First-principles data

r2SCAN predicts that TaFe2Rh (space group P4/mmm) has a formation energy of -0.24 eV per atom.
the RPA on formation and cohesion (on r2SCAN's orbitals) gives NiTh4N4 (space group I4/mmm) a formation energy by the RPA of -1.32 eV per atom.
r2SCAN+rVV10 predicts that monoclinic F8TaY (space group P21, no. 4) has a calculated band gap of 6.51 eV.
r2SCAN+U gives cubic Cu3O12Os2Ti2 (space group Pn-3, no. 201) a shear modulus of 113 GPa and a Young's modulus of 293 GPa.
r2SCAN+U predicts that MgFe2O4 (space group Fd-3m) has a formation energy of -2.07 eV per atom. In the lab, MgFe2O4 (Fd-3m) shows a formation enthalpy of -1430 kJ/mol, or -2.1169 eV/atom (magnesioferrite, cubic, 298 K).
r2SCAN predicts that the (110) surface of Ti4As3 (space group I-43d) has a surface energy of 1.53 J/m².
r2SCAN predicts that monoclinic Ca3La2N4 (space group C2/c, no. 15) has a magnetic moment of 0.00 μB per atom.
HSE06 gives triclinic AsGaMnO8V (space group P1, no. 1) a calculated least direct gap of 3.71 eV, a density of 3.15 g/cm³ and an energy above competing phases of 37 meV/atom.
r2SCAN+rVV10 gives orthorhombic RuS3Ti (space group Pna21, no. 33) a magnetic moment of 0.00 μB per atom.
r2SCAN+rVV10 gives orthorhombic CrO7ScTa (space group Fdd2, no. 43) a magnetic moment of 0.00 μB per atom.
r2SCAN+rVV10 gives MgScVS4 (space group P4122) (remark: the magnetic order is undecided) a magnetic moment of 0.29 μB per atom.
r2SCAN predicts that orthorhombic Al2MoNbTi4 (space group Amm2, no. 38) has a magnetic moment of 0.00 μB per atom.